Formula  Space group  Case  Theory  Remark  Result
Cs$_{2}$PbF$_{2}$Cl$_{2}$ (100) surface  I4/mmm, no. 139  thickness t = 4.9 Å  HSE06  -  calculated band gap 5.26 eV
Ba4Ta2O9  P63/m  Br substituting for O (4-fold site), 1 in 18  LDA  -  calculated widest gap near the Fermi level 3.022 eV; calculated gap between filled and empty levels 0.311 eV
TiCu2  P6/mmm  (10-10) surface, 7.3 Å film  r2SCAN+D3(BJ)-ATM  -  density of states within about 0.2 eV of the Fermi level 0.947 states/eV per atom
SrIn$_{2}$P$_{2}$  R$\bar{3}$m, no. 166  tin incorporated on the phosphorus sublattice (SnP), substituted fraction x = 1/14  vdW-DF-cx  doubtful: the k-points may have missed a band edge, or a crossing of bands  calculated widest gap near the Fermi level 0.203 eV